First-principles data

Within GGA-PBEsol, orthorhombic RuN2 (Pnnm) is found to have a V/N of 9 Å^3/atom.